Computed values

When an In atom (bonded to 5 O; 2.19 Å from the defect) at an O vacancy (charge +2; the missing O was bonded to 1 In, 2 Ga and 1 Zn; nearest metals Ga at 2.1 Å, In at 2.2 Å, Ga at 2.3 Å, Zn at 2.4 Å and Ga at 3.6 Å) in amorphous InGaZnO4 (cooled at 270 K/ps) is calculated with r²SCAN (remark: such values missed their lab check, which had only other elements; a learned potential made the glass), the indium-115 quadrupolar coupling C_Q is -252 MHz and the asymmetry parameter η of the electric field gradient tensor is 0.66.